Simulation summary

Within DFT-HSE06, Be3Mg3S5Te (No. 156) is found to have a formation energy of -1.14 eV atom⁻¹.
Hf2ZrRu3Fe3Si3 (No. 44) was studied in DFT-HSE06, where its theoretical density equals 10.16 g cm⁻³, its mean NN distance equals 2.602 angstrom, its unit cell dimension a equals 4.260 angstrom, its cell parameter along the b axis equals 12.78 angstrom, its unit-cell edge length c equals 6.025 angstrom and its average bond length from Zr to its 8 closest atoms equals 2.612 angstrom.
Within BEEF-vdW, Ta3TiCN3 (P4mm) (remark: doubtful: it includes the strain energy of another functional's geometry) is found to have a formation energy of -0.95 eV atom⁻¹.
Within DFT-r2SCAN, zircon-type lutetium vanadate is found to have a min. optical phonon freq. at Γ (imag. as negative) of 94.55 cm^-1, a direction-averaged lattice contribution to the thermal conductivity at 300 K of 7.181 W/(m K), a lattice contribution to the thermal conductivity normal to the c axis at 300 K of 6.883 W/(m K), a lattice thermal conductivity parallel to c (300 K) of 7.779 W/(m K) and a Tr(κL)/3 at 300 K with zero isotopic mass variance of 7.188 W/(m K). In experiments on it, the thermal conductivity is 8 W/(m K) (single crystal, along c, undoped, approximate literature average) and the thermal conductivity is 9.77 W/(m K) (zircon type, along c).
ZrNi2Si2 (No. 69) was studied in DFT (LDA), where its N(E) within ~0.4 eV of EF equals 0.592 states/eV per atom.
Ba2PI (No. 164) was studied in DFT-PBEsol (remark: doubtful: two programs disagree under PBEsol), where its direction-averaged lattice contribution to the thermal conductivity at 300 K equals 1.429 W/(m K), its lattice contribution to the thermal conductivity normal to the c axis at 300 K equals 1.617 W/(m K), its lattice thermal conductivity parallel to c (300 K) equals 1.053 W/(m K) and its Tr(κL)/3 at 300 K with zero isotopic mass variance equals 1.431 W/(m K).
ScGaAl2N4 (No. 25) was studied in DFT (LDA) (remark: doubtful: it includes the strain energy of another functional's geometry), where its formation energy equals -1.47 eV atom⁻¹.
Within GFN1-xTB (tight binding), Al3P2As (P-4m2) is found to have a C44 of 45.63 GPa, a Poisson's ratio (Hill) of 0.285, an empirical-model Hv of 5.258 GPa, a polycrystalline longitudinal elastic wave velocity vl of 6.423 km s⁻¹, a speed of sound (shear waves, polycrystal) of 3.520 km s⁻¹ and a Debye temperature from elastic constants of 420.5 K.
Ru7Rh (P-6m2) was studied in DFT-HSE06, where its theoretical energy gap equals 0.00 eV.
Zr2AgGa (No. 123) was studied in DFT-PBEsol, where its C13 equals 100.7 GPa, its C33 equals 175.0 GPa, its C44 equals 79.80 GPa, its intraband plasma frequency ωp (isotropic average) equals 4.972 eV, its intraband plasma frequency ωp (E ∥ ab) equals 5.551 eV and its product of resistivity and electron mean free path, averaged over directions equals 9.581 10⁻¹⁶ Ω m².
Within DFT (LDA), Li2CdGeSe2Te2 (No. 42) (remark: doubtful) is found to have a mh* (harmonic average over directions) of 0.717 m_e.
Within DFT-PBEsol, As2CuO4 (No. 130) (remark: not the ground state) is found to have a N(E) within ~0.4 eV of EF of 0.168 states/eV per atom, a spin polarization P close to the Fermi level of 19.16 %, a VRH shear modulus G of 26.55 GPa, an E_Hill of 70.72 GPa, a C11 of 113.9 GPa and a C12 of 79.36 GPa.
AgLaO2 (No. 194) was studied in r²SCAN+D4, where its formation energy equals -2.23 eV atom⁻¹.
Within DFT-PBEsol, Rb4SiCN4 (No. 12) (remark: doubtful) is found to have a static dielectric constant of 8.8.
Within DFT-PBEsol, Mg2BiSbO6 (No. 148) is found to have a min. optical phonon freq. at Γ (imag. as negative) of 106.4 cm^-1, an average high-frequency dielectric constant of 4.595, an isotropically averaged refractive index n(λ → ∞) of 2.144 and an optical anisotropy Δn (ne − no) of 0.213.
Within DFT-r2SCAN, YInSc2Te2 (No. 99) (biaxially strained by +1.6% in the (001) plane) is found to have a strain perpendicular to the (001) plane of -1.278 %.
Within PET-OMAD-S (machine-learned potential), Ag2AlInO4 (No. 12) is found to have an incompressibility of 136 GPa.
Within DFT-PBEsol, Sc3Ru2Cu (No. 123) is found to have a N(E) within ~0.2 eV of EF of 0.580 states/eV per atom, a VRH shear modulus G of 56.81 GPa, an E_Hill of 148.9 GPa, a C11 of 238.1 GPa, a C12 of 80.71 GPa and a C13 of 90.79 GPa.
Ca3Sr3As4P2 (No. 189) was studied in PET-OMAD-S (machine-learned potential) (remark: without LO-TO splitting), where its highest Γ-point phonon frequency equals 423 cm^-1.
Within DFT-PBEsol, SrGdO4 (No. 8) (remark: doubtful: the cells may be in different spin or electronic states, so their differences needn't come from the stated change) is found to have a magnetization M of 1.00 Bohr magnetons per atom.
Within PBEsol+SOC, CaLaPdZn (No. 38) (remark: doubtful: it includes the strain energy of another functional's geometry) is found to have a formation energy of -0.49 eV atom⁻¹.
MgHgO2 (R-3m) was studied in SG4, where its C13 equals 56.87 GPa, its C33 equals 412.6 GPa, its C44 equals 1.84 GPa and its Poisson's ratio (Hill) equals 0.387.
Within PBEsol+SOC, Ti2AlN (No. 160) (remark: doubtful: it includes the strain energy of another functional's geometry) is found to have a formation energy of -1.28 eV atom⁻¹.
Within DFT-r2SCAN, YGe3 (No. 63) (biaxially strained by +0.8% in the (010) plane) is found to have a cell volume per atom of 20.9 Å³/atom.
Within DFT-PBEsol, BaMg2Au (No. 160) is found to have a C13 of 18.69 GPa, a C33 of 34.92 GPa, a C44 of 10.80 GPa, an intraband plasma frequency ωp (isotropic average) of 4.314 eV, an intraband plasma frequency ωp (E ∥ ab) of 4.855 eV and an unscreened plasma frequency along c of 2.948 eV.
Within DFT-HSE06, Hf2CN4 (No. 164) is found to have a formation energy of -1.17 eV atom⁻¹.
Within SevenNet-0+D3(BJ) (machine-learned potential), In2Ga2TeSe2S (Cm) is found to have a formation energy of -0.48 eV atom⁻¹.
NaAuBaSe2 (No. 13) was studied in DFT-PBEsol, where its cell volume per atom equals 29.0 Å³/atom.
MgCdSe2 (No. 123) was studied in rev-vdW-DF2, where its cell volume per atom equals 22.0 Å³/atom.
2H-carborundum (+2.4% (11-20) biaxial strain, out-of-plane dimension fixed) was studied in DFT-r2SCAN, where its theoretical energy gap equals 2.55 eV. Experiment gives unstrained SiC (2H, P63mc) a band gap of 3.2 eV.
Within N12, MgMn2Au2Sn (No. 44) (remark: not the ground state; doubtful: it relaxed to a cell whose proportions differ from the given one's by over 8%) is found to have a N(E) within ~0.4 eV of EF of 0.848 states/eV per atom, a spin polarization P close to the Fermi level of -40.80 %, a maximum atom-resolved spin moment of 3.276 μ_B and an enthalpy of mixing ΔH_mix from the F-43m end members MgMn4Sn and MgAu4Sn of 127.5 meV atom⁻¹.
Within HSE12s, In2Ni2Te (No. 187) is found to have a magnetization M of 0.23 Bohr magnetons per atom.